LaP<sub>2</sub>Pd<sub>4</sub> [P4<sub>2</sub>/mnm], As<sub>P</sub>, on 1 of 8 sublattice sites | DFT (r2SCAN) | lattice constant a 7.857 Å | lattice constant c 3.827 Å | mean distance from the doped site to its 6 nearest neighbours 2.585 Å | change in volume per atom 0.793 %
GaPd [P2<sub>1</sub>3], (001) facet, 9.8 Å thick layer | hybrid DFT (HSE06) (remark: doubtful: it includes the strain energy of another functional's geometry) | surface energy 1.17 J/m2
Pt<sub>3</sub>Se<sub>8</sub>Ta [P-3m1], Cl<sub>Se</sub> (site 2 of 4), on 1 of 24 sublattice sites | r2SCAN+D3(BJ) | substitution energy 0.35 eV
Al<sub>2</sub>CaZn<sub>2</sub> [P4/nmm], (110) facet, 8.3 Å thick layer | DFT (PBEsol) (remark: doubtful) | density of states within about 0.2 eV of the Fermi level 0.464 states/eV per atom
Se<sub>3</sub>TeW<sub>2</sub> [Pmm2], Sb<sub>Te</sub>, on 1 of 4 sublattice sites | hybrid DFT (HSE06) (remark: doubtful: it includes the strain energy of another functional's geometry) | substitution energy 1.41 eV
Cs<sub>2</sub>H<sub>6</sub>Si [Fm-3m], (110) facet, 11.8 Å thick layer | hybrid DFT (HSE06) | surface energy 0.17 J/m2
Fe<sub>2</sub>GeSi [P4/mmm], (110) facet, 9.9 Å thick layer | hybrid DFT (HSE06) (remark: doubtful: it includes the strain energy of another functional's geometry) | surface energy 1.71 J/m2
wurtzite gallium monoarsenide, Pd<sub>Ga</sub>, on 1 of 18 sublattice sites | r2SCAN+rVV10 | largest spin moment on one atom 0.251 μB
Fe2Ge3 [P-4c2], Si substituting for Ge (5-fold site), 1 in 24 | MACE-MPA-0 (machine-learned potential) | substitution energy -0.47 eV
GeRh<sub>2</sub>SiZn<sub>4</sub> [P-6m2] | PET-OMat-S (machine-learned potential) | bulk modulus 125 GPa
PRhSe [P2<sub>1</sub>3], (001) facet, 11.6 Å thick layer | SevenNet-l3i5 (machine-learned potential) | surface energy 0.67 J/m2
Ni<sub>3</sub>TiZn<sub>2</sub> [P4/mmm] | DFT (r2SCAN) | lattice constant a 2.759 Å | lattice constant c 9.572 Å | density 8.083 g/cm³ | mean distance to the nearest neighbour 2.504 Å | shortest distance between two atoms 2.483 Å
B<sub>3</sub>CCo<sub>4</sub>Er<sub>4</sub> [Fmmm] | DFT (PBEsol) | magnetic moment 1.09 μB/atom
Au<sub>12</sub>CuIn<sub>3</sub> [P4/mmm], In<sub>Au</sub><sup>×</sup> (site 1 of 5), supercell size: 32 atoms, reference: pure elements | hybrid DFT (HSE06) (remark: doubtful: it includes the strain energy of another functional's geometry) | formation energy -0.34 eV
CrB-type tantalum monoboride, Hf<sub>Ta</sub>, on 1 of 14 sublattice sites | BEEF-vdW | density of states within about 0.4 eV of the Fermi level 0.195 states/eV per atom
vanadium digermanide [I4/mmm], (100) facet, 6.5 Å thick layer | PET-OMat-S (machine-learned potential) | surface energy 1.51 J/m2
CdCl<sub>6</sub>Rb<sub>2</sub>Sn [R-3] | DFT (PBEsol) (remark: without LO-TO splitting) | highest zone-center phonon 261 cm-1
In5P4Sb [I-4m2] | DFT (PBEsol) | bulk modulus 60 GPa
CdHgS<sub>2</sub> [Pna2<sub>1</sub>], Se<sub>S</sub> (site 2 of 2), on 1 of 16 sublattice sites | hybrid DFT (HSE06) (remark: doubtful: it includes the strain energy of another functional's geometry) | substitution energy -0.01 eV
PtY<sub>2</sub>Zn<sub>3</sub> [Pmm2], Vac<sub>Zn</sub><sup>×</sup> (next to 3 Zn), supercell size: 24 atoms, reference: pure elements | DFT (r2SCAN) | formation energy 1.54 eV
europium oxide fluoride [R-3m] | PET-OMat-S (machine-learned potential) | volume 14.7 Å³/atom
Ag<sub>4</sub>CaLaMg<sub>2</sub> [R-3m], Vac<sub>Ag</sub><sup>×</sup> (14-fold site), supercell size: 32 atoms, reference: pure elements | DFT (r2SCAN) | formation energy 0.56 eV
Ag<sub>2</sub>Au<sub>3</sub>CaMg [C2] | rVV10 | computed band gap 0.00 eV
Al<sub>4</sub>Pt<sub>2</sub>Ti [R-3m], (11-20) facet, 10.7 Å thick layer | DFT (r2SCAN) (remark: doubtful) | mean distance to the nearest neighbour 2.544 Å | distance between the film's outermost nuclei 8.939 Å | shortest distance between two atoms 2.423 Å
Hf2TaNbC4 [R-3m], neutral Hf vacancy, 32-atom cell | DFT (PBEsol) | density of states within about 0.4 eV of the Fermi level 0.243 states/eV per atom
La<sub>2</sub>NTe [Cccm], Vac<sub>N</sub><sup>×</sup>, 32-atom simulation cell | DFT (r2SCAN) | density of states within about 0.4 eV of the Fermi level 0.588 states/eV per atom
1T-platinum disulphide, Zr<sub>Pt</sub>, on 1 of 9 sublattice sites | hybrid DFT (HSE06) | computed widest gap near the Fermi level 1.359 eV | computed gap between filled and empty levels 1.359 eV [experiment: undoped PtS2 (P-3m1): band gap = 0.95 eV (layer-type structure)]
CNb<sub>4</sub>O<sub>8</sub>Sr<sub>2</sub>Ta [C2], well-separated dopants | hybrid DFT (HSE06) | density of states within about 0.4 eV of the Fermi level 0.132 states/eV per atom
Ag<sub>4</sub>As<sub>3</sub>Ba<sub>2</sub>Bi [P-4m2], Ag<sub>i</sub><sup>×</sup>, supercell size: 30 atoms, reference: pure elements | DFT (r2SCAN) | formation energy 1.32 eV
Mg<sub>3</sub>O<sub>4</sub>V [Cmmm] | PBEsol+SOC | largest spin moment on one atom 2.369 μB | largest orbital moment on one atom, in size 0.027 μB
Cl<sub>6</sub>LaNa<sub>3</sub> [R-3], (11-20) facet, 3.5 Å thick layer | HISS | ionization potential 8.57 eV
plumbic oxide [C2/m], (110) facet, 8.8 Å thick layer | DFT (PBEsol) | surface energy 1.05 J/m2